First-principles data

| Compound | Symmetry | System | Functional | Remark | Electron effective mass m* [m₀] |
|---|---|---|---|---|---|
| SSe$_2$ | P1 | (001) biaxial strain, ε = -3.6% | r2SCAN+D3(BJ) | - | 0.34 |
| BrFeN$_3$O$_3$ | P6$_3$mc | under 2 GPa pressure | rVV10 | doubtful | 4.61 |
| urea phase IV (CH$_4$N$_2$O) | - | under 2 GPa pressure | PBEsol+D3(BJ) | - | 1.84 |
| Ba2PBr | R-3m | - | rSCAN | - | 0.48 |
| Ca2MgS3 | P-3m1 | - | DFT (PBEsol) | - | 0.43 |
| C$_2$N$_4$O$_4$S$_3$ | C2/c | -3% (001) biaxial strain, out-of-plane dimension fixed | r2SCAN+D3(BJ) | - | 2.59 |
| CdMg$_2$S$_4$Zn | Cm | Cm atomic arrangement | DFT (PBEsol) | - | 0.19 |
| Ba2Zn2PSbO | Cm | - | HSE06 hybrid DFT | - | 0.27 |
| Mg$_2$SiTe$_4$ | I-42m | - | DFT (PBEsol) | - | 0.62 |
| C4F6 | R-3m | at 4.5 GPa | r2SCAN+D4 | doubtful | 3.42 |
| BeCaHSb | P3m1 | - | PBEsol+D3(BJ) | - | 0.51 |
| C$_2$H$_6$Hg | P2$_1$/c | under 1 GPa pressure | rVV10 | - | 0.87 |